{"formula": "the reaction Ni(CH2CHCH2)2* → Ni(CH2CHCH2)* + CH2CHCH2* on Al-terminated NiAl(100)", "xc": "rev-vdW-DF2", "Ni-C distance in the transition state (breaking bond) [Å]": 2.76, "magnitude of the transition state's imaginary frequency (rigid slab) [cm-1]": 116, "net Bader charge on the adsorbate in the transition state [e]": -3.44, "zero-point correction to the forward barrier [eV]": -0.01}